When USiS (space group P4/nmm) ((001) in-plane biaxial strain of +0.8%) is calculated with DFT (PBEsol), the relative change in the (001) interplanar spacing is -0.324 %. We ran DFT (PBEsol) on shandite-type Ni3In2Se2 ((0001) in-plane biaxial strain of +1%) and found that its cell volume per atom is 16.8 A^3/atom.